Simulation summary

Calculations on triclinic PbB$_2$ZrS$_5$O (P1) with DFT (PBEsol) yield a formation energy of -1.01 eV/atom. With rVV10, we obtain for monoclinic W$_2$SnSe$_5$Te (Cm) a formation energy of -0.19 eV/atom. With SevenNet-l3i5 (machine-learned potential), we obtain for rhombohedral La$_3$BiO$_6$ (R-3) a formation energy of -2.89 eV/atom. Calculations on scheelite-type bismuth orthoarsenate with rev-vdW-DF2 yield a formation energy of -1.46 eV/atom. In the lab, BiAsO4 (phase not stated) shows a formation enthalpy of -795.21 kJ/mol (298.15 K). With hybrid DFT (HSE06), we obtain for rhombohedral GeSiC$_3$ (R-3m) (remark: doubtful: it includes the strain energy of another functional's geometry) a formation energy of 0.45 eV/atom. Calculations on monoclinic Tl$_2$SnHg$_2$Te$_4$ (C2/m) with DFT (PBEsol) yield a formation energy of -0.18 eV/atom. With rev-vdW-DF2, we obtain for hexagonal Ca$_3$SeC$_3$ (P-6m2) (remark: doubtful: it includes the strain energy of another functional's geometry) a formation energy of -0.68 eV/atom. With DFT (r2SCAN), we obtain for tetragonal sodium zinc arsenate (I-4) a formation energy of -1.67 eV/atom. With MACE-MPA-0 (machine-learned potential), we obtain for rhombohedral Ni$_2$Co$_3$ (R-3m) a formation energy of 0.01 eV/atom. With r2SCAN+SOC, we obtain for orthorhombic LaYCu$_2$In$_6$ (Amm2) (remark: doubtful: it includes the strain energy of another functional's geometry) a formation energy of -0.42 eV/atom. Calculations on Ca2NbO3 (C2/m) with DFT (PBEsol) yield a formation energy of -2.51 eV/atom. Calculations on orthorhombic Ba$_2$Au$_3$Si (Pmm2) with PET-OMAD-S (machine-learned potential) yield a formation energy of -0.62 eV/atom. With DFT (PBEsol), we obtain for rhombohedral Ba$_3$SnS$_4$O (R3m) a formation energy of -1.72 eV/atom. With PET-OMat-S (machine-learned potential), we obtain for hexagonal BaCd$_2$ (P6/mmm) (remark: doubtful: it relaxed to a cell whose proportions differ from the given one's by over 8%) a formation energy of -0.35 eV/atom. With hybrid DFT (HSE06), we obtain for orthorhombic Rb$_2$PdF$_3$Br (Amm2) (remark: doubtful: it includes the strain energy of another functional's geometry) a formation energy of -2.07 eV/atom. With SevenNet-0 (machine-learned potential), we obtain for tetragonal ScInAl$_2$N$_4$ (P-4m2) a formation energy of -1.04 eV/atom. Calculations on trigonal Li$_2$SrCaBi$_2$ (P-3m1) with hybrid DFT (HSE06) yield a formation energy of -0.94 eV/atom. Calculations on Hg5S2Se2Te (I-4m2) with PET-OMat-S (machine-learned potential) yield a formation energy of -0.15 eV/atom. With DFT (r2SCAN), we obtain for CaAuAs (P63mc) (remark: doubtful: it includes the strain energy of another functional's geometry) a formation energy of -0.98 eV/atom. Calculations on cubic HfAuAl (F-43m) with PET-OMat-S (machine-learned potential) yield a formation energy of -0.53 eV/atom. Calculations on orthorhombic Ta$_2$PtPd (Amm2) with DFT (PBEsol) yield a formation energy of -0.40 eV/atom. Calculations on tetragonal Au$_4$Co$_3$ (I4/mmm) with DFT (r2SCAN) (remark: doubtful: it relaxed to a cell whose proportions differ from the given one's by over 8%) yield a formation energy of 0.11 eV/atom. With hybrid DFT (HSE06), we obtain for trigonal VMo$_2$SiC$_4$ (P3m1) (remark: doubtful: it includes the strain energy of another functional's geometry) a formation energy of 0.27 eV/atom. With MS2, we obtain for α-copper indium selenide (remark: doubtful: it includes the strain energy of another functional's geometry) a formation energy of -0.39 eV/atom. Measurements on it find a formation enthalpy of -200 kJ/mol.